r2SCAN on r2SCAN+rVV10 geometries run on amorphous SiO2 after drying, with 1.4 free OH/nm² and exposed, strained Si centers, C atom (in C3H9Si; bonded to 3 H and Si; one of 3 alike) of reacted SiHMe3 (split into C3H9Si (on O) and H (on Si)), areal coverage of 0.69 per square nanometer (remark: one small patch, and a learned potential made the glass; the surface is metastable, as it has a lower form; other products may be lower) finished: Bader charge of C (ground state) = -0.69 e, Bader charge of C (with the core hole, counting its charge) = -1.42 e, adsorbate's gain of Bader electrons with the core hole (which overstates the charge transfer) = 0.08
r2SCAN on r2SCAN+rVV10 geometries run on bare W(110), C atom (in C4H4; bonded to H and 2 C, and to 2 W of the surface) of reacted thiophene (split into C4H4 (on W) and S (on W)), coverage 0.88 per nm² (remark: other products may be lower) finished: Bader charge of C (ground state) = -0.22 e, Bader charge of C (with the core hole, counting its charge) = -1.20 e, adsorbate's gain of Bader electrons with the core hole (which overstates the charge transfer) = 0.83
r2SCAN on r2SCAN+rVV10 geometries run on clean monoclinic HfO2(-111) surface, C atom (bonded to 3 H and C; one of 2 alike) of intact adsorbed acetylacetone (enol), areal coverage of 0.76 per square nanometer (remark: at best metastable, as a reacted form is lower) finished: Bader charge of C (ground state) = -0.03 e, Bader charge of C (with the core hole, counting its charge) = -1.14 e, adsorbate's gain of Bader electrons with the core hole (which overstates the charge transfer) = 0.17
r2SCAN on r2SCAN+rVV10 geometries run on Si(100)-(2×1), with one F on each dimer atom, C atom (in C7H5CoO2; bonded to O and Co) of reacted CoCp(CO)2 (inserted into a surface Si-Si bond), coverage 0.85 per nm² (remark: other products may be lower; less sure, as electrons probably drifted into a level that the hole pulls down) finished: Bader charge of C (with the core hole, counting its charge) = 0.40 e, adsorbate's gain of Bader electrons with the core hole (which overstates the charge transfer) = 0.27
r2SCAN on r2SCAN+rVV10 geometries run on Ru(0001) with one hcp-bound O atom per four top-layer Ru atoms (2×2 periodicity), C atom (bonded to H and 2 C, and to Ru of the surface) of intact adsorbed MgCp2, areal coverage of 0.99 per square nanometer (remark: partly dissociated, with a bond stretched by over 18%) finished: Bader charge of C (ground state) = -0.25 e, Bader charge of C (with the core hole, counting its charge) = -1.21 e, adsorbate's gain of Bader electrons with the core hole (which overstates the charge transfer) = 0.60
r2SCAN on r2SCAN+rVV10 geometries run on hydroxylated m-ZrO2(-111) slab with 4.5 bridge-bonded OH per nm² of surface, C atom (in C4H10O3P; bonded to 2 H, C and P) of reacted BuPO3H2 (split into C4H10O3P (on Zr) and H (on O)), areal coverage of 0.75 per square nanometer (remark: other products may be lower) finished: Bader charge of C (ground state) = -0.58 e, Bader charge of C (with the core hole, counting its charge) = -1.36 e, adsorbate's gain of Bader electrons with the core hole (which overstates the charge transfer) = 0.13
r2SCAN on r2SCAN+rVV10 geometries run on hydroxyl-terminated α-Al2O3(0001) at a bridging OH coverage of 15.3 nm⁻², C atom (in C6H16HfN2; bonded to 2 H, N and C; C-N 1.45 Å, C-C 1.52 Å) of the adsorbed product of the step O-H* + O-Hf(NEtMe)3* → (O)2Hf(NEtMe)2* + HNEtMe (earlier: Hf(NEtMe)4 binds at O-H and loses NEtMe as HNEtMe), areal coverage of 0.73 per square nanometer (remark: the product may have lower forms) finished: Bader charge of C (ground state) = 0.41 e, Bader charge of C (with the core hole, counting its charge) = -0.72 e, adsorbate's gain of Bader electrons with the core hole (which overstates the charge transfer) = 0.14
r2SCAN on r2SCAN+rVV10 geometries run on clean (111) surface of iridium, C atom (bonded to O and Co, and to 3 Ir of the surface) of intact adsorbed CoCp(CO)2, areal coverage of 0.98 per square nanometer (remark: partly dissociated, with a bond stretched by over 18%; at best metastable, as a reacted form is lower) finished: Bader charge of C (ground state) = 0.50 e, Bader charge of C (with the core hole, counting its charge) = -0.22 e, adsorbate's gain of Bader electrons with the core hole (which overstates the charge transfer) = 1.12